optB86b-vdW on r2SCAN geometries gives Ti diffusion via vacancies in Au (space group Fm-3m) (on Au's site, paired with a vacancy of Au) (remark: not checked against measurements; sensitive to the numerical settings; a moment differs between the k-meshes) an E_m (3D) of 1.22 eV.
r²SCAN gives B substituting for Mg in rock-salt MgO (net spin 1 μB at charge 0 and 0 μB at charge -1) (remark: from an extrapolated curve; such values missed their lab check) a relaxation energy in charge state -1, from the equilibrium geometry of charge state 0 of 1.59 eV.
PBEsol ΔSCF on r2SCAN+rVV10 geometries gives a surface Hf atom (bonded to 5 O and F, and to F of the adsorbate; 3.3 Å below the adsorbate-free surface's top heavy atom) beside intact adsorbed SiF4 on amorphous HfO2 with a surface fluorine density of 6.7 nm⁻² (coverage 0.84 per nm²) (remark: its lab check passed, but had no case like this; one small patch, and a learned potential made the glass; the surface is metastable, as it has a lower form; a bond of the surface opens; less sure for a transition metal in a compound) a Hf 4f7/2 CLS relative to the substrate component of 0.60 eV.
ωB97M-V/SMD//B3LYP-D4 with 12 explicit outer waters gives the aqueous equilibrium [TeO(HO2)2(OH)3]⁻ ⇌ [TeO2(HO2)2(OH)2]²⁻ + H⁺ (ligand, in any protonation state: peroxide) (remark: this method missed its lab check; the method's mean absolute error on like measurements is 1.6 log units) a −log K_a at 25 °C of 9.4 and a standard reaction Gibbs energy at 25 °C of 53.5 kJ mol⁻¹.
LDA gives layered perovskite Sr5Ti4O13 (Ruddlesden-Popper) with 1 K in place of Sr and 1 Ta in place of Ti for every 2 formula units (lowest arrangement found, stress-free, space group C2, the ideal Ruddlesden-Popper cell's axes a ≤ b) (remark: the same calculation in PBEsol on the r2SCAN+rVV10 structure missed its lab check) a high-frequency dielectric constant along a of 5.65, an ion-clamped dielectric constant along b of 5.65 and a c-axis electronic dielectric constant of 5.27.
HSE gives a complex of Li substituting for Al and Ge substituting for Al in 2H-AlN (in its lowest form at each charge) (remark: the spin is unsure; not checked against measurements) a V_rel (q = +1, E_F = VBM) of 4.8 Å³, a trace of the relaxation volume tensor for q = +1, E_F at the CBM of 11.8 Å³, a rate of change of the formation energy with equibiaxial tensile strain in (001), charge +1, Fermi level at the top of the valence band of -12 meV/%, a strain derivative of the defect formation energy for uniaxial stress along [100] (tensile strain positive), charge state +1, E_F at the VBM, minimum over defect orientations of -23 meV/% and a formation energy change per unit tensile strain under [100] uniaxial stress, highest value over orientations, q = +1, E_F at the valence band maximum of 16 meV/%.
PBEsol ΔSCF on r2SCAN geometries gives N on P's site next to Si on Ga's site in zinc-blende GaP (space group F-43m) (charge -1, atom: Si with 1 N at 1.72 Å, 2 P at 2.41 Å and 1 Ga at 2.48 Å, part of the defect) (remark: such values missed their lab check; one k-point can split like atoms by about 0.3 eV; the frozen core may make Si's shifts 10 to 20% too large) a Si 2p core-level binding energy shift relative to substitutional Si on the Ga site in charge state +1 of -1.10 eV.
harmonic transition-state theory on optB88-vdW//rev-vdW-DF2 gives the reaction CCHCHO* + O* → CCHCO* + OH* on the Pt(111) surface (remark: the same calculation in rev-vdW-DF2 missed its lab check on barriers) a log10 of the forward rate constant in s⁻¹ at 200 °C, per site at unit coverages of -0.4, a log10 of the forward rate constant in s⁻¹ at 300 °C, per site at unit coverages of 2.0, a log10 of the forward rate constant in s⁻¹ at 400 °C, per site at unit coverages of 3.7 and a log10 of the reverse reaction rate per site in s⁻¹ at unit coverages and 300 °C of -1.2.
binary-encounter-Bethe (BEB) theory on G0W0 levels//ωB97X-D3(BJ) predicts that gaseous CH2Br (name: bromomethyl radical) (remark: not checked against measurements) has an energy of the electron-impact ionisation cross-section maximum of 65 eV.
r²SCAN predicts that Sr-doped monoclinic Hf0.5Zr0.5O2 (P21/c) with Sr on 3.12% of cation sites and charge-compensating vacancies on 1.56% of O sites (clamped to the polar phase's (111) plane at +3% biaxial strain, in its own lowest orientation, one quasi-random Zr16Hf15SrO63 cell) (remark: not checked against measurements) has a ΔE relative to the polar Pca2_1 film of -43.4 meV per formula unit.
binary-encounter-Bethe (BEB) theory on G0W0 levels//ωB97X-D3(BJ) gives gaseous Ti(NH2) (name: amidotitanium) (remark: not checked against measurements) a 50 eV total electron ionisation (EI) cross-section of 8.44 Å², a 70 eV total electron ionisation (EI) cross-section of 8.56 Å², a 100 eV total electron ionisation (EI) cross-section of 8.16 Å², a 200 eV total electron ionisation (EI) cross-section of 6.43 Å², a 500 eV total electron ionisation (EI) cross-section of 3.80 Å² and a 1000 eV total electron ionisation (EI) cross-section of 2.31 Å².
r2SCAN+rVV10 gives Zn-Ge co-doped h-BN-like AlN (12.5% Zn, 12.5% Ge of cation sites), constrained to be planar (stress-free, one quasi-random Al36Zn6Ge6N48 cell) an average AIM (Bader) charge of Al of 2.52 e, an average AIM (Bader) charge of Ge of 2.15 e, an average AIM (Bader) charge of Zn of 1.16 e and an average AIM (Bader) charge of N of -2.31 e.
TASK predicts that H_i near HfO2/In-terminated InAs(001) (2.1 Å into the InAs from interface 1, the upper cation-terminated (001) face of InAs against HfO2, bonded to 1 As at charge +1, bonded to 1 In at charge -1) (remark: one site in one model; the same calculation in HSE06 missed its lab check) has an effective U for charge state 0 of -0.55 eV.
LAK on r2SCAN geometries gives a Ga atom (bonded to 4 O; 3.76 Å from the defect) at an O vacancy holding one H (charge -1; as H on metal; the missing O was bonded to 2 In and 1 Ga; nearest metals In at 1.9 Å, Ga at 1.9 Å, In at 2.4 Å, Zn at 2.6 Å and Zn at 3.3 Å) in amorphous In-Ga-Zn oxide (In:Ga:Zn = 2:1:3) (remark: such values missed their lab check; a learned potential made the glass; it may ionize in a larger cell; metals trap two of the electrons, and in HSE06 such forms are almost never as stable as charge +1) a C_Q(⁷¹Ga) of 18.2 MHz.
rev-vdW-DF2 predicts that the band of the Si-O stretch of OH bonded to Si (mixed with the bend of OH bonded to Si; the highest in wavenumber of 3 such; one mode per cell) at the reacting site after the step O-H* + HfCl4 → O-HfCl3* + HCl on amorphous SiO2 surface with 4.1 OH groups per nm² (1.5 nm² cell) (remark: one small patch, and a learned potential made the glass; the product may have lower forms) has a mean bond distance of the stretching bonds of 1.603 Å.
HSE predicts that Sn substituting for Ga, with F added, near the a-Al2O3/a-InGaZnO4 interface (0.6 Å into the amorphous InGaZnO4 from interface 1) (remark: one site in one model; the passivant doesn't stay bonded at the defect; its depth differs with its charge; not checked against measurements) has an energy required to remove the F atom to a free atom, with the Fermi level at midgap of amorphous InGaZnO4 of 2.88 eV and a binding energy with respect to atomic F (positive = exothermic binding) at E_F = E_C of amorphous InGaZnO4 of 4.19 eV.
rev-vdW-DF2 predicts that an ordered monolayer of the thiol C8H18S (R-SH → RS* + H*, R = octyl, H* on a surface anion) on bare Ga2O3(010) in its β phase (1.46 molecules per nm², 1 per cell) (remark: not checked against measurements; the uncoated surface has a lower, rebuilt form) has an average reaction energy per adsorbate (uncoated surface and gas as reference, negative = favourable) of -3.41 eV and an areal reaction energy ΔE/A (uncoated surface and gas as reference, ΔE < 0 favorable) of -5.0 eV/nm².
ωB97X-D3(BJ) predicts that gaseous Si(OMe)3(Me-amd)⁻ (doublet, anion of: (N,N'-dimethylacetamidinato)trimethoxysilane) (remark: the ion is at best metastable) has a charge on the Si atom from Hirshfeld population analysis (HPA) of 0.49 e, a minimum q_Hirshfeld among the OMe ligands of -0.31 e, a max q_Hirshfeld(OMe ligand) of -0.26 e, a ligand charge (Hirshfeld), N,N'-dimethylacetamidinate of -0.65 e, a Hirshfeld spin density on Si of 0.04 and a lowest single-ligand methoxide spin population (Hirshfeld analysis) of 0.00.
GGA-PBEsol gives the band of the O-H stretch of OH bonded to two Al (one mode per cell) at the reacting site after the step O-H* + (O)2HfCl2* → (O)3HfCl* + HCl (earlier: HfCl4 binds at O-H and loses Cl as HCl, then the grafted group loses Cl as HCl to another O-H) on hydroxylated α-Al2O3(0001) with a bridging OH density of 15.3 nm⁻² (1.4 nm² cell) (remark: not checked against measurements; the product may have lower forms; rough, from few k-points) a per-cell infrared absorption intensity summed over x and y in the surface plane of 24 km/mol.
r2SCAN+rVV10 predicts that a loss peak (mostly the Si-H stretch of SiH bonded to three Si; the lower in wavenumber of 2 such) in the infrared difference spectrum (after less before, reacting groups only, field normal to the surface, 20 cm-1 line width) of the step SiHCl3(g) → SiHCl2* + Cl* (at two bonded surface atoms (bare Si and bare Si)) on H-terminated Si(110) (apart from the reaction site) (1.3 nm² cell) (remark: not checked against measurements; the product may have lower forms) has an I_IR lost per cell (one line of equal height) of 11 km/mol.
GGA-PBEsol gives Zn substituting for Al at the Σ5 (310)[001] symmetric tilt grain boundary in θ-CuAl2 (1.1 solute atoms per nm²) (remark: not checked against measurements; may include another fault beside the boundary) a segregation energy relative to the equivalent site in bulk CuAl2 (negative if bound), most stable site of -0.24 eV.
r2SCAN+rVV10//rev-vdW-DF2 gives solid B3N9Cl6 (SMILES N#[N+]N1[B-](Cl)(Cl)N([N+]#N)[B-](Cl)(Cl)N([N+]#N)[B-]1(Cl)Cl) (molecular crystal, space group P21/c, 4 formula units per primitive cell) (remark: the same calculation in rev-vdW-DF2 missed its lab check on differences between like compounds) an E_sub (no ZPE or thermal corrections) of 107.0 kJ mol⁻¹ and a molar enthalpy of sublimation at T = 298 K of 102.1 kJ mol⁻¹.
PBEsol ΔSCF on HSE06 geometries predicts that an O atom (bonded to 1 H at 0.97 Å, 1 Zn at 2.02 Å, 1 In at 2.18 Å and 1 Hf at 2.30 Å; bonded to the added H; 0.1 Å into the amorphous InGa3Zn2O8 from the interface) at a Ga vacancy with added H (charge +1; spin moment 1 μB; 1.4 Å into the amorphous InGa3Zn2O8 from the interface) in a stack of amorphous InGa3Zn2O8 with an amorphous HfO2 overlayer (remark: atoms' shifts narrowly missed their lab check; one small model of the interface; the mean of any spin-split line; includes a wider rearrangement of the stack; atoms move off their sites; the passivant doesn't stay bonded at the defect) has an O 1s core-level shift with respect to the mean binding energy in the interior of a-InGa3Zn2O8 without the defect of 1.37 eV.
r2SCAN molecular dynamics predicts that one impact of a neutral 25 eV Ar atom on β-Si3N4(0001) slab functionalized with 6.0 NH2 and 6.0 NH per square nanometre, onto which 2.7 HCl per square nanometre were added (incident along the normal, on a line that passes 1.67 Å from Cl 1.9 Å above the top and 1.51 Å from H 0.5 Å above the top, slab at 0 K, depths below the host's highest atom, negative above it) (remark: one trajectory, not a mean) has a change in potential energy ΔU at t = 1.2 fs of -0.01 eV, a change in potential energy ΔU at t = 7.1 fs of 0.08 eV, a change in potential energy ΔU at t = 13 fs of 0.66 eV, a change in potential energy ΔU at t = 19 fs of 2.56 eV, a change in potential energy ΔU at t = 25.2 fs of 4.09 eV and a change in potential energy ΔU at t = 31.8 fs of 2.11 eV.